First-principles data

According to DFT-r2SCAN, sulfur at the Σ13 (431)[-111] symmetric tilt boundary of face-centered cubic Cu (solute replacing Cu at 1.2 Å from the GB plane, coverage of 1 atom per 0.98 nm²) (remark: this method missed its lab check) has an impurity segregation energy with respect to the substitutional position in bulk Cu (negative = attractive) of -0.61 eV.